Simulation summary

crystal	space group	system	theory	remark	result	experiment
C segregant at the Σ11 (113)[1-10] STGB in fcc Rh	-	1 solute atom per 0.84 nm²	r2SCAN meta-GGA	only its sign was checked against measurements	Rice-Wang change in the work of separation per solute atom (negative if embrittling) (solute at its most stable site on either fracture surface) -0.82 eV; change in the work of separation per area (solute at its most stable site on either fracture surface) -0.16 J/m²	-
5-layer stack of WSe2 in AbA CaC BcB CaC AbA stacking	-	stacking listed bottom to top, anions in uppercase	rev-vdW-DF2	not checked against measurements	spacing between the facing atomic planes of layers 1 and 2 (from the bottom) 3.185 Å; spacing between the facing atomic planes of layers 2 and 3 (from the bottom) 3.186 Å; spacing between the facing atomic planes of layers 3 and 4 (from the bottom) 3.186 Å; spacing between the facing atomic planes of layers 4 and 5 (from the bottom) 3.185 Å	-
gas-phase ion-pair formation e⁻ + MoO(Me-amd) → MoO⁺ + Me-amd⁻ + e⁻	-	Me-amd: N,N'-dimethylacetamidinato	B2GP-PLYP-D3(BJ)//ωB97X-D3(BJ)	not checked against measurements; a ground state's spin is unsure	thermochemical threshold energy at 0 K 10.45 eV	-
iPr-dad adsorbed on Ni(111)	-	iPr-dad: 1,4-diisopropyl-1,4-diazabutadiene	optB88-vdW//rev-vdW-DF2	the same calculation in rev-vdW-DF2 missed its lab check on binding energies	harmonic free energy of adsorption at 10 Pa (200 °C) -1.10 eV; harmonic free energy of adsorption at 10 Pa (300 °C) -0.78 eV; harmonic free energy of adsorption at 10 Pa (400 °C) -0.46 eV	-
the gas-phase ion-pair formation e⁻ + tBuCHO → (CH3)3CCO⁺ + H⁻ + e⁻	-	parent molecule: 2,2-dimethylpropanal	B2GP-PLYP-D3(BJ)//ωB97X-D3(BJ)	not checked against measurements	thermochemical threshold energy at 0 K 9.56 eV	-
an isolated pair of neutral Sc and Sn atoms	-	lowest electronic state found, spin-unrestricted	scalar-relativistic LDA	unlike r2SCAN's	net number of unpaired spins (0.45 Å apart) 1; net number of unpaired spins (0.5 Å apart) 1; net number of unpaired spins (0.6 Å apart) 1	-
Mn_2 cluster on TiN(111) with NH at 100% of the next-layer N sites	-	best structure from the search, no reaction with the substrate	RPBE	the same calculation in r2SCAN+rVV10 missed its lab check; an idealized termination	binding energy per atom against isolated adatoms (positive if bound) 0.07 eV; energy to detach one atom as an isolated adatom 0.14 eV; binding energy per atom against free atoms (positive if bound) 1.61 eV	-
a-SiO<sub>2</sub> with a surface OH coverage of 4.1 per nm²	-	reaction O-[C3H9Si]* + AlEt3 → O-AlEt2* + [C3H9Si]Et (AlEt3 = triethylaluminium) at a full inhibitor layer of (dimethylamino)trimethylsilane (bound by SiMe3(NMe2) + H* → SiC3H9* + C2H7N; 2.8 per nm²), 1.45 nm² periodic slab, gas held at 10 Pa	transition-state theory on r2SCAN+rVV10	not checked against measurements; one patch of a glass that a learned potential made; the slab has a lower form; with estimated vibrations	log10 of the net rate per site in s⁻¹, ignoring competing reactions (150 °C) -18.4; log10 of the net rate per site in s⁻¹, ignoring competing reactions (250 °C) -15.5; log10 of the net rate per site in s⁻¹, ignoring competing reactions (350 °C) -13.6	-
isolated neutral Mn–Te diatomic system	-	lowest electronic state found, relative to the separated-atom limit	scalar-relativistic LDA	not checked against measurements	interaction energy (0.3 Å apart) 8190.6 eV; interaction energy (0.35 Å apart) 5530.2 eV; interaction energy (0.4 Å apart) 3875.6 eV; interaction energy (0.45 Å apart) 2801.2 eV; interaction energy (0.5 Å apart) 2034.6 eV; interaction energy (0.6 Å apart) 1090.2 eV	-
ferroelectric lithium metatantalate	-	Ru at an interstitial site (Ru<sub>i</sub>)	DD-RSH-CAM	a lower state may be missing; less sure for a partly filled d or f shell; an unsure finite-size correction; the carriers may be the host's own; a charge may not be stable; this method missed its lab check	transition level above valence band (+6/+5) 0.72 eV; transition level below conduction band (+6/+5) 5.90 eV	-
Al/Sc-terminated (111) face of Al<sub>3</sub>Sc with one oxygen atom substituted at a top-layer aluminum site	-	O displaced from the lattice site after relaxation	rev-vdW-DF2	this method missed its lab check on pure metals; metastable, as a structure with a displaced host atom lies lower	substitution energy (O taken from gaseous H2O minus H2, Al returned to solid Al) -0.51 eV; segregation energy (from the like site 4.9 Å deep, negative if this site is favored) -0.76 eV	-
hydrogen-covered (111) surface of silicon	-	reaction SnCl4(g) + H* → SnCl3* + HCl(g) (exchange with a surface group; the two bonds swap partners) at a surface Si atom, A<sub>cell</sub> = 1.15 nm²	transition-state theory on r2SCAN+rVV10	not checked against measurements; other bonds change too	log10 of the rate of crossing the barrier in s⁻¹ (from the gas at 1 Torr, per free site, 400 °C) -8.9; log10 of the rate of crossing the barrier in s⁻¹ (from the gas at 1 Torr, per free site, 600 °C) -6.4; log10 of the rate of crossing the barrier in s⁻¹ (from the gas at 1 Torr, per free site, 800 °C) -4.7; log10 of the rate of crossing the barrier in s⁻¹ (from the gas at 1 Torr, per free site, 1000 °C) -3.6; log10 of the rate constant of crossing the barrier in s⁻¹ (from the adsorbed state, 400 °C) 0.1; log10 of the rate constant of crossing the barrier in s⁻¹ (from the adsorbed state, 600 °C) 3.0	-
gas-phase protolysis Rh(acac)(cod) + HCOOH → Rh(HCOO)(cod) + Hacac	-	Hacac: acetylacetone (enol), acac: acetylacetonate, cod: 1,5-cyclooctadiene	transition-state theory with Eckart tunneling on PBE0-D3(BJ)//ωB97X-D3(BJ)	the same calculation in ωB97M-V missed its lab check on rates; overstated, as the saddle lies below the reactants	log10 of the rate constant in cm³ molecule⁻¹ s⁻¹ (100 °C, high-pressure limit) -14.0; log10 of the rate constant in cm³ molecule⁻¹ s⁻¹ (200 °C, high-pressure limit) -13.7; log10 of the rate constant in cm³ molecule⁻¹ s⁻¹ (300 °C, high-pressure limit) -13.9; log10 of the rate constant in cm³ molecule⁻¹ s⁻¹ (400 °C, high-pressure limit) -14.0	-
low-density a-InGaZnO<sub>4</sub> model with ρ = 4.75 g·cm⁻³	-	O atom (bonded to 1 In, 1 Ga and 1 Zn at 1.82 to 2.07 Å) (the lower in coupling of 2 such), defect-free, melt-quenched sample 6	HSE06 on r2SCAN geometries	such values missed their lab check; a learned potential made the glass	quadrupole coupling C_Q of ¹⁷O 4.84 MHz	-
o-Hf<sub>0.5</sub>Zr<sub>0.5</sub>O<sub>2</sub>(100)/a-SiO<sub>2</sub> heterostructure	-	Hf atom (bonded to 6 O at 1.99 to 2.30 Å and 1 Hf at 3.52 Å; 2.1 Å from the defect's centre; 4.0 Å into the orthorhombic Hf0.5Zr0.5O2 from the interface) at an O vacancy (charge -2; 5.7 Å into the orthorhombic Hf0.5Zr0.5O2 from the interface) in a stack	HSE06 hybrid DFT	one small model of the interface; the alloy is an ordered stand-in	intrinsic-atomic-orbital (IAO) charge of Hf (ground state) 1.24 e	-
amorphous In-Ga-Zn-O (In:Ga:Zn = 4:2:3)	-	O atom (bonded to 2 In and 1 Ga at 1.84 to 2.09 Å), defect-free, melt-quenched sample 1	HSE06 on r2SCAN geometries	such values missed their lab check; a learned potential made the glass	quadrupole coupling C_Q of ¹⁷O 4.42 MHz	-
amorphous Si<sub>3</sub>N<sub>4</sub> film surface with NH<sub>2</sub> and NH site densities of 4.3 and 4.3 nm⁻², respectively	-	reaction [C6H5S]* + MoCl5 → Cl* + [C6H5S]MoCl4 at a full inhibitor layer of benzenethiol (bound by PhSH + NH2* → C6H5S* + NH3; 3.4 per nm²), less one molecule per cell,, in-plane cell area 1.16 nm²	r2SCAN+rVV10	not checked against measurements; its edge-sharing tetrahedra may be unusually reactive; one patch of a glass that a learned potential made; the slab has a lower form	reaction energy (from the separated reactants to the separated products) -0.12 eV	-
reaction Ta((CH3)3CN)(N(CH3)2)3* → Ta((CH3)3CN)(CH3NCH2)(N(CH3)2)2* + H* on N-terminated ε-TaN(10-11)	-	-	r2SCAN+rVV10//rev-vdW-DF2	this method puts whole depositions too far uphill	reaction energy (each species adsorbed separately) -1.01 eV	-
(Ca, Si)-codoped w-AlN with Ca on 16.7% and Si on 16.7% of cation sites	-	(0001) film, 0% epitaxial strain, one Al<sub>32</sub>Ca<sub>8</sub>Si<sub>8</sub>N<sub>48</sub> SQS supercell	DFT (PBEsol)	the same calculation in r2SCAN+rVV10 missed its lab check	electromechanical coupling kt² 4.8 %	-
pristine (0001) facet of Co	-	ordered monolayer of the sulfonic acid C8H18O3S (R-SO3H → RSO3* + ½ H2, R = octyl), Γ = 4.76 molecules nm⁻², 1/cell	rev-vdW-DF2	this kind of calculation missed its lab check	monolayer thickness (from the uncoated surface's top atom to the molecules', not counting H) 11.5 Å	-
substitutional H at the Ti site 4.7 Å below the Si-terminated C54-TiSi<sub>2</sub>(111) surface	-	axes a < b < c, H sits at the side of the vacancy, whose formation is included	r2SCAN+rVV10 on rescaled rev-vdW-DF2 geometries	the same calculation in rev-vdW-DF2 missed its lab check on pure metals; the clean surface is partly reconstructed	substitution energy (H taken from gaseous ½ H2, Ti returned to solid Ti) 4.12 eV	-
reaction Al(CH3)2(Cp)* → Al(CH3)(Cp)* + CH3* on Al-terminated θ-CuAl2(001)	-	-	optB88-vdW//rev-vdW-DF2	this method puts whole depositions too far uphill; a bond is so stretched that an adsorbate may be little more than its pieces	reaction energy (each species adsorbed separately) -0.36 eV	-
(1 1 0) platinum monosilicide surface	#62	outer planes as cut: Si/Pt/Pt/Si at depths of 0.0/0.5/0.6/1.1 Å, axes: 5.7 × 3.6 × 6.0 Å	RPBE//rev-vdW-DF2	not checked against measurements	work function 4.8 eV	PtSi (Pnma): work function = 5.4 eV (300 K)
a-GaZnO (Ga:Zn = 5:1)	-	O atom (bonded to 3 Ga at 1.84 to 2.07 Å), defect-free, melt-quenched sample 2	r2SCAN meta-GGA	such values missed their lab check; a learned potential made the glass	quadrupole coupling C_Q of ¹⁷O 5.40 MHz; field-gradient asymmetry η 0.54	-
the reaction CHNH* → HCN* + H* on Mo(321)	-	-	harmonic transition-state theory on rev-vdW-DF2	this method missed its lab check on barriers	log10 of the forward rate constant in s⁻¹ (200 °C) 3.1; log10 of the forward rate constant in s⁻¹ (300 °C) 4.9; log10 of the forward rate constant in s⁻¹ (400 °C) 6.2; log10 of the backward rate constant in s⁻¹ (300 °C, per site at unit coverages) -3.1	-
gaseous Mo(iPrCp)H⁻	-	sextet, anion of: hydrido(isopropylcyclopentadienyl)molybdenum	ωB97X-D3(BJ)	a ground state's spin is unsure	zero-point energy 4.675 eV	-
LiCo<sub>6</sub>Ge<sub>6</sub>	#191	structure optimized with r2SCAN	DFT (PBEsol)	-	product ρλ of resistivity and mean free path (constant mean free path, along a) 35.2 ×10⁻¹⁶ Ω m²; product ρλ of resistivity and mean free path (constant mean free path, along c) 7.03 ×10⁻¹⁶ Ω m²; product ρλ of resistivity and mean free path (constant mean free path, from the conductivity's mean over directions) 15.1 ×10⁻¹⁶ Ω m²	-
otherwise clean Al0.25Ga0.75N(10-10)	-	reaction H* + H* → H2(g) (recombinative desorption) at two bonded surface atoms (Ga-H and N-H), 1.29 nm² cell	transition-state theory on RPBE//r2SCAN+rVV10	r2SCAN+rVV10 missed its lab check on barriers; one random arrangement of the alloy	log10 of the rate constant of crossing the barrier in s⁻¹ (700 °C) 1.5; log10 of the rate constant of crossing the barrier in s⁻¹ (900 °C) 3.5; log10 of the rate constant of crossing the barrier in s⁻¹ (1100 °C) 5.0	-
the reaction Al(CH2CHCH2)Cl2* → Al(CH2CHCH2)Cl* + Cl* on Al/Ir-terminated IrAl(110)	-	-	r2SCAN+rVV10//rev-vdW-DF2	this method puts whole depositions too far uphill	reaction energy (each species adsorbed separately) 0.06 eV	-
4H-SiC	P63mc	Fe on Si's site, 4H polytype, charge 0, spin 2, on the hexagonal site of Si, about Cs symmetry, nucleus: C with 3 Si at 1.86 Å and 1 Fe at 1.98 Å, 1.98 Å from the atom with the most spin	r2SCAN on HSE06 geometries	-	net spin on the atom (in its Voronoi cell) 0.173 electrons	-
otherwise H-covered Si(111)	-	reaction Cl* + H* → HCl(g) (recombinative desorption) at two neighbouring top atoms (Si-Cl and Ge-H), 1.15 nm² cell	r2SCAN+rVV10	the saddle may be that of another motion	Cl-H distance at the transition state (a bond that the reaction forms) 1.29 Å; Ge-H distance at the transition state (a bond that the reaction breaks) 4.59 Å; Si-Cl distance at the transition state (a bond that the reaction breaks) 2.63 Å; lower bound on the transition state's imaginary frequency 152 cm-1	-
rutile GeO2	P42/mnm	vacancy of Ge next to a vacancy of O, charge -1, spin 1/2, about Cs symmetry, nucleus: Ge with 6 O at 1.87 to 1.95 Å, 3.36 Å from the atom with the most spin	PBEsol on HSE06 geometries	the isotropic part lacks core polarization	isotropic ⁷³Ge hyperfine coupling a 1.05 MHz; axial ⁷³Ge hyperfine coupling b (A∥ = a + 2b) -0.04 MHz	-